amorphous Al2O3 with 7.2 OH/nm², reaction WF6 → WF5* + F*, 1.11 nm² cell | r2SCAN+rVV10 (remark: one patch of a glass that a learned potential made; other bonds change too; the saddle may be that of another motion; the slab has a lower form) | W–O separation at the saddle point for the bond that forms: 1.77 Å | F–Al separation at the saddle point for the bond that forms: 1.85 Å | d_TS(W–F) of the bond cleaved in the reaction: 3.06 Å | lower bound on the saddle-point imaginary frequency: 25 cm^-1